Calculated properties

Task: estimate the r²SCAN+rVV10 result for one H2S molecule on suspended single-layer hexagonal BN with a triangular B_6N_3 vacancy whose 9 edge atoms are singly H-passivated (TS geometry for crossing the membrane).
Answer: widening of the opening (mean in-plane move of the nearest atoms away from the guest) 0.03 Å

Q: What does DD-PBE0 on HSE06 geometries give for the V(Si)-P(Si) complex in zircon-type hafnium silicate (charge 0, spin 1/2, about C1 symmetry, nucleus: O with 1 Si at 1.63 Å and 2 Hf at 2.13 to 2.23 Å, 2.66 Å from the atom with the most spin) (remark: the sign means little, as η is near 1)?
A: The quadrupole coupling eQVzz/h of ¹⁷O is -2.59 MHz.